Calculations on In2O3 (Ia-3) with Si on 3.12% of the In sites (9.5×10²⁰ cm⁻³) (periodic array of neutral dopants, site beside 6 O, at the undoped r2SCAN lattice, site symmetry -3, no spin-orbit coupling) with HSE06 on r²SCAN geometries (remark: this method missed its lab check; another form is close in energy, and other methods may prefer it) yield a theoretical change in the band gap (undoped host with as many electrons in jellium) of -0.108 eV, a rise of the absorption edge (undoped host with as many electrons in jellium) of 1.134 eV, an optical effective mass (undoped host with as many electrons in jellium) of 0.368 m_e and a unscreened plasma energy (undoped host with as many electrons in jellium) of 1.89 eV. With RPBE//rev-vdW-DF2, we obtain for W(110) with adsorbed AlH2F (remark: the same calculation in rev-vdW-DF2 missed its lab check; some starts fell apart, so it may be short-lived) an adsorption energy (negative if bound) of -2.87 eV and a formation energy (against Al(s), HF(g) and H2(g)) of -3.29 eV.